DFT results

With r²SCAN, we obtain for Hf2LuRbO6 (Pmc21) a total magnetic moment per atom of 0.00 Bohr magnetons per atom.

With r²SCAN, we obtain for KHP2O6 (P1) a total magnetic moment per atom of 0.00 Bohr magnetons per atom.

Calculations on LuLiP2Se6 (P-31c) with r²SCAN+rVV10 yield a total magnetic moment per atom of 0.00 Bohr magnetons per atom.

With r²SCAN+rVV10, we obtain for Al3AuPt (P3m1) a total magnetic moment per atom of 0.00 Bohr magnetons per atom.

Calculations on GaMnAsTe (P-4m2) with r²SCAN yield a total magnetic moment per atom of 0.02 Bohr magnetons per atom.

With r²SCAN, we obtain for Fe3Pd (R-3m) a total magnetic moment per atom of 2.26 Bohr magnetons per atom.

With r²SCAN+D4, we obtain for C5H4O2S2 (P-1) a total magnetic moment per atom of 0.00 Bohr magnetons per atom.

With r²SCAN, we obtain for RhMoGeAs (Pmn21) a total magnetic moment per atom of 0.40 Bohr magnetons per atom.